DFT results

[PBE] Pb4Ti2Sb2O13 (Imm2): electron band mass = 0.32 m0
[LDA] SrSiS2F2 (Pmn2_1): electron band mass = 0.51 m0
[GFN1-xTB (tight binding)] 15R-SiC (R3m), +1% (0001) biaxial strain: electron band mass = 0.56 m0; vs measured: unstrained SiC (15R, R3m): electron mass 1 m_e
[PBE+D3(BJ)] ScSb3Se3Te3 (Cm): electron band mass = 0.21 m0
[PBEsol] Sc2BiSbSe4Te2, two-dimensional crystal, +2% in-plane biaxial strain: electron band mass = 0.16 m0
[PBEsol] Al4InN5 (R-3m): electron band mass = 0.48 m0
[PBEsol] Zr2SiGeO8 (Pmmm), -1.5% equibiaxial strain in (010), other strain components zero: electron band mass = 0.52 m0
[LDA] Y2ScInN4 (Pmmm), shear strain of +6.75% between the [100] and [010] directions: electron band mass = 0.18 m0
[r²SCAN+D3(BJ)] Hg2SO4 (P2/c), -3% equibiaxial strain in (001), other strain components zero: electron band mass = 0.39 m0
[r²SCAN+D3(BJ)] In5Ga3Se5S3 (Pm), +1% biaxial strain in the (001) plane: electron band mass = 0.15 m0
[mBJ] CsAgF2 (R-3m): electron band mass = 0.57 m0
[LDA] BaSrTi2O6 (P4/mmm), +2.4% (110) biaxial strain: electron band mass = 0.56 m0